Ag2PbSiS2Se2 (space group Fmm2) / r²SCAN / lowest optical phonon at the zone centre (negative if imaginary): 21.85 cm⁻¹
KAuI2 (potassium diiodoaurate) (space group P63/mmc) / PET-MAD-S 1.6 (machine-learned potential) (remark: doubtful: it relaxed to a cell whose proportions differ from the given one's by over 8%) / lowest optical phonon at the zone centre (negative if imaginary): 10.46 cm⁻¹
La6Pb3O2 (space group I4/mmm) / DFT-LDA / density of states within about 0.4 eV of the Fermi level: 0.591 states/eV per atom
ordered Cd0.25Zn0.75S (space group R3m), at 1.5 GPa / r²SCAN / volume: 20.5 Å³ per atom